First-principles data

r2SCAN run on MnPt8 [I4/mmm, No. 139] finished: modulus of elasticity in shear = 84 GPa, elastic modulus (E) = 227 GPa
r2SCAN run on NiSbSe [P213] finished: theoretical density = 7.59 g/cm3, E_compound − E_competing phases = -15 meV/atom, crystal binding energy relative to isolated atoms = 3.55 eV atom⁻¹, density of states at the Fermi energy = 0.46 per eV per atom
r2SCAN run on MgHf2N3 [Pnma] finished: particle elongation (Gibbs–Wulff construction) = 1, flatness of the equilibrium crystal shape = 1.02, average surface energy of the equilibrium crystal shape = 1.55 J/m2, energy of formation of a 5 nm nanocrystal = -1.614 eV atom⁻¹, equilibrium morphology sphericity = 0.82
r2SCAN run on Al4CoFe2 [C2/m, No. 12] finished: bulk modulus = 122 GPa
HSE06 run on Ba2O7SrTi2 [I4/mmm, No. 139] finished: theoretical energy band gap = 3.5 eV
the study of doping limits (r²SCAN, against HSE06's band edges) run on ZnAlPS [R3m] finished: E_CBM − E_pin for n-type doping = 0.685 eV, p-type pinning level E_pin − E_VBM = 0.73 eV
PBE0 run on Zr7Re(P2O7)8 [P-1] (remark: the magnetic order is undecided) finished: magnetic moment per atom = 0.0 μ_B/atom
r²SCAN+rVV10 run on Cr2Ta2O11 [R-3m] finished: formation energy from the elements = -2.4 eV atom⁻¹
r2SCAN run on LaInO [P4/nmm] finished: cell volume per atom = 24 Å3/atom
r2SCAN run on Ir3InGa2 [P-3m1], (01-12) surface finished: surface formation energy = 1.1 J/m2
r2SCAN run on CTaV2 [Cmcm, No. 63], neutral vacancy on the carbon sublattice (v_C) finished: change in net magnetic moment per vacancy = 0.00 Bohr magnetons
r2SCAN run on GdLu3O6 [Ibca], neutral Gd vacancy finished: change in net magnetic moment per vacancy = -8 Bohr magnetons
r²SCANh run on AsB2H3O14Zn8 [C2, No. 5] finished: theoretical direct band gap = 1.61 eV, theoretical E_gap with SO coupling = 1.60 eV, theoretical density = 4.01 g/cm3, E_compound − E_competing phases = 134 meV/atom
the study of doping limits (r²SCAN+rVV10, against HSE06's band edges) run on In2AlN3 [I-4m2] finished: p-type pinning level E_pin − E_VBM = 0.55 eV, E_CBM − E_pin for n-type doping = -1.73 eV
r2SCAN run on Sr2PbO4-type Cd2O4Sn finished: formation energy from the elements = -1.5 eV atom⁻¹
r²SCAN+rVV10 run on GeIn2Se [I41/amd, No. 141] finished: theoretical density = 6.74 g/cm3, E_compound − E_competing phases = 122 meV/atom, crystal binding energy relative to isolated atoms = 3.22 eV atom⁻¹, density of states at the Fermi energy = 0.42 per eV per atom
r²SCAN, harmonic run on CdNiZr [Cmcm, No. 63] finished: r2SCAN frequency of the lowest optical mode at Γ (negative values denote imaginary frequencies) = 78 cm⁻¹, frequency of the top phonon branch at Γ at the r2SCAN level, ignoring LO-TO splitting = 246 cm⁻¹, r2SCAN frequency of the softest cell-doubling mode (imaginary shown as negative) = -20 cm⁻¹, most negative vibrational frequency with the r2SCAN meta-GGA (0 if all frequencies are real) = -20 cm⁻¹, max. phonon freq. (r2SCAN) = 268 cm⁻¹
HSE06 with spin-orbit coupling run on Cd2Hg2Se5Zn [I-4m2, No. 119] finished: minimum direct gap minus fundamental gap from HSE06 with spin-orbit coupling = 0.00 eV, spin–orbit lowering of the HSE06 gap Eg = 0.12 eV
r2SCAN run on LiNiFeO4 [P-1] finished: cell volume per atom = 10 Å3/atom
r2SCAN run on CRh2Y6 [P21/c, No. 14] finished: formation energy from the elements = -0.6 eV atom⁻¹
r²SCAN+rVV10 run on Ba2Si [Pnma, No. 62] finished: theoretical direct band gap = 0.12 eV
r²SCAN+rVV10 run on CuKO [I4/mmm, No. 139] finished: magnetic moment per atom = 0.0 μ_B/atom
r2SCAN run on Sr2AgO3 [Immm] finished: modulus of elasticity in shear = 51 GPa, elastic modulus (E) = 130 GPa
r²SCANh run on KLaCr2O8 [P21/c] finished: theoretical direct band gap = 3.86 eV, theoretical E_gap with SO coupling = 3.86 eV, theoretical density = 3.81 g/cm3, E_compound − E_competing phases = -49 meV/atom